| Formula | Case | Method | Remark | Result |
|---|---|---|---|---|
| reduced-density amorphous InGaZnO4 (ρ = 5.24 g cm⁻³) | In atom (bonded to 5 O; 3.97 Å from the defect) at an O vacancy (charge +2; the missing O was bonded to 2 Ga and 1 Zn; nearest metals Ga at 2.3 Å, Ga at 2.8 Å, Zn at 3.4 Å and In at 4.0 Å) | HSE06 on r²SCAN geometries | such values missed their lab check, which had only other elements; a learned potential made the glass | indium-115 quadrupolar coupling C_Q 165 MHz |
| amorphous La2O3 on an amorphous HfO2 substrate | O atom (bonded to 4 Hf at 2.14 to 2.33 Å; 3.1 Å into the amorphous HfO2 from the interface) in a stack | r²SCAN ΔSCF on HSE06 geometries | atoms' shifts narrowly missed their lab check; one small model of the interface; includes this model's interface dipole | EB − ⟨EB⟩ for O 1s (average taken inside the amorphous La2O3) 1.25 eV |